Calculated properties

r²SCAN-D4//ωB97X-D3(BJ) gives gaseous VO2Br (name: bromodioxovanadium) (remark: not checked against measurements; the double hybrid and the other functionals disagree) an anion VDE of 3.11 eV.
ωB97M-V//ωB97X-D3(BJ) predicts that gaseous MoCl2(CO)3 (name: tricarbonyldichloromolybdenum) (remark: not checked against measurements; spin-contaminated) has an anion VDE of 3.87 eV.
ωB97M-V//ωB97X-D3(BJ) predicts that gaseous W(CO)(N2) (name: carbonyl(dinitrogen)tungsten) (remark: not checked against measurements; spin-contaminated) has an anion VDE of 1.49 eV.
B2GP-PLYP-D3(BJ)//ωB97X-D3(BJ) gives gaseous Si(CH2Ph)F3 (name: (benzyl)trifluorosilane) (remark: not checked against measurements; the ion is at best metastable) an anion VDE of 1.43 eV.
ωB97M-V//ωB97X-D3(BJ) predicts that gaseous Re(O)H (name: hydridooxorhenium) (remark: not checked against measurements) has an anion VDE of 1.74 eV.
PBE0-D3(BJ)//ωB97X-D3(BJ) gives gaseous Co(NO) (name: nitrosylcobalt) (remark: not checked against measurements; not a one-electron transition, so may not be a spectrum's first strong band) an anion VDE of 1.45 eV.
ωB97M-V//ωB97X-D3(BJ) predicts that gaseous CH2 (name: methylene) (remark: not checked against measurements; spin-contaminated) has an anion VDE of 0.98 eV.
B2GP-PLYP-D3(BJ)//ωB97X-D3(BJ) predicts that gaseous Rh(OH) (name: hydroxorhodium) (remark: not checked against measurements; a ground state's spin is unsure; not a one-electron transition, so may not be a spectrum's first strong band) has an anion VDE of 1.02 eV.
CCSD(T)//ωB97X-D3(BJ) predicts that gaseous Ni(NH3) (name: amminenickel) (remark: not checked against measurements) has an anion VDE (anion is a weakly bound complex of fragments) of 1.40 eV.
PBE0-D3(BJ)//ωB97X-D3(BJ) gives gaseous CHFClBr (name: bromochlorofluoromethane) (remark: not checked against measurements; not a one-electron transition, so may not be a spectrum's first strong band) an anion VDE (anion is a weakly bound complex of fragments) of 3.63 eV.
B2GP-PLYP-D3(BJ)//ωB97X-D3(BJ) gives gaseous HfCl(NMe2) (name: chloro(dimethylamido)hafnium) (remark: not checked against measurements) an anion VDE of 0.76 eV.
ωB97M-V//ωB97X-D3(BJ) predicts that gaseous PdF2 (name: palladium difluoride) (remark: not checked against measurements) has an anion VDE of 3.93 eV.
B2GP-PLYP-D3(BJ)//ωB97X-D3(BJ) predicts that gaseous CoCl2(OH) (name: dichloro(hydroxo)cobalt) (remark: not checked against measurements; not a one-electron transition, so may not be a spectrum's first strong band) has an anion VDE of 4.44 eV.
B2GP-PLYP-D3(BJ)//ωB97X-D3(BJ) predicts that gaseous n-Si4H10 (name: tetrasilane) (remark: not checked against measurements) has an anion VDE of 0.95 eV.
PBE0-D3(BJ)//ωB97X-D3(BJ) gives gaseous ZrF(OH) (name: fluoro(hydroxo)zirconium) (remark: not checked against measurements) an anion VDE of 0.75 eV.
ωB97M-V//ωB97X-D3(BJ) predicts that gaseous nBuSH (name: 1-butanethiol) (remark: not checked against measurements; spin-contaminated; the ion is at best metastable) has an anion VDE (anion is a weakly bound complex of fragments) of 2.51 eV.
CCSD(T)//ωB97X-D3(BJ) predicts that gaseous RuF2Cl2 (name: dichlorodifluororuthenium) (remark: not checked against measurements) has an anion VDE of 4.77 eV.
PBE0-D3(BJ)//ωB97X-D3(BJ) predicts that gaseous TiClI (name: chloroiodotitanium) (remark: not checked against measurements; a ground state's spin is unsure; probably a little low, as the bonds to iodine come out too short) has an anion VDE of 1.71 eV.
r²SCAN-D4//ωB97X-D3(BJ) gives gaseous Co2(CO)8 (name: dicobalt octacarbonyl) (remark: not checked against measurements) a vertical photodetachment energy of the anion in its rearranged form of 2.86 eV.
CCSD(T)//ωB97X-D3(BJ) predicts that gaseous C2H3Cl (name: chloroethylene) (remark: not checked against measurements; not a one-electron transition, so may not be a spectrum's first strong band; the ion is at best metastable) has an anion VDE (anion is a weakly bound complex of fragments) of 3.86 eV.
PBE0-D3(BJ)//ωB97X-D3(BJ) gives gaseous HfF2(OH)2 (name: difluorodihydroxohafnium) (remark: not checked against measurements; the ion is at best metastable) an anion VDE of 1.64 eV.
B2GP-PLYP-D3(BJ)//ωB97X-D3(BJ) gives gaseous SiHMeCl2 (name: dichloro(methyl)silane) (remark: not checked against measurements; the ion is at best metastable) an anion VDE of 2.30 eV.
CCSD(T)//ωB97X-D3(BJ) gives gaseous SiH3Cl (name: chlorosilane) (remark: not checked against measurements; the ion is at best metastable) an anion VDE of 1.76 eV.
CCSD(T)//ωB97X-D3(BJ) predicts that gaseous ZrCp (name: (cyclopentadienyl)zirconium) (remark: not checked against measurements) has an anion VDE of 0.87 eV.
PBE0-D3(BJ)//ωB97X-D3(BJ) gives gaseous SiF4(PMe3) (name: tetrafluoro(trimethylphosphine)silicon) (remark: not checked against measurements; the ion is at best metastable) an anion VDE (anion is a weakly bound complex of fragments) of 2.67 eV.
r²SCAN-D4//ωB97X-D3(BJ) predicts that gaseous CH2=C=O (name: ketene) (remark: not checked against measurements; the ion is at best metastable) has an anion VDE of 1.10 eV.
CCSD(T)//ωB97X-D3(BJ) predicts that gaseous NiH2 (name: nickel dihydride) (remark: not checked against measurements) has an anion VDE of 1.87 eV.
r²SCAN-D4//ωB97X-D3(BJ) gives gaseous ZrMe (name: methylzirconium) (remark: not checked against measurements) an anion VDE of 0.73 eV.
r²SCAN-D4//ωB97X-D3(BJ) predicts that gaseous Sc(SH) (name: (sulfanyl)scandium) (remark: not checked against measurements) has an anion VDE of 0.99 eV.
r²SCAN-D4//ωB97X-D3(BJ) predicts that gaseous Al(OH2) (name: aquaaluminium) (remark: not checked against measurements) has a vertical photodetachment energy of the anion in its rearranged form of 1.14 eV.
r²SCAN-D4//ωB97X-D3(BJ) gives gaseous RuF3Cl (name: chlorotrifluororuthenium) (remark: not checked against measurements) an anion VDE of 4.18 eV.
B2GP-PLYP-D3(BJ)//ωB97X-D3(BJ) gives gaseous AuMe2(PMe3) (name: dimethyl(trimethylphosphine)gold) (remark: not checked against measurements; an electronic state is unsure) an anion VDE (anion is a weakly bound complex of fragments) of 3.56 eV.